DFT results

## c-Ge (Fd-3m) containing 1.4×10²¹ V atoms per cm³ on lattice sites (3.12 at.%), periodically doped with neutral impurities, r2SCAN cell parameters from before doping, excluding SOC, CB edge read at the L point
HSE06 on r²SCAN geometries results
remark: not checked against measurements
band centre of the majority-spin V d states in the conduction band above the VBM: 1.36 eV
bottom of the majority-spin vanadium d band within the conduction band above the valence-band edge: 1.36 eV
top of the V d level in the majority-spin channel of the conduction band above the valence band maximum: 1.36 eV
filling of the majority-spin V d level in the conduction band: 0.0 %
V contribution to the V d level in the conduction band, majority-spin channel: 53 %